DFT results

* LaNbO$_{6}$Pb$_{2}$ [Amm2]: DFT (r2SCAN) (remark: doubtful: it includes the strain energy of another functional's geometry) formation energy -2.41 eV/atom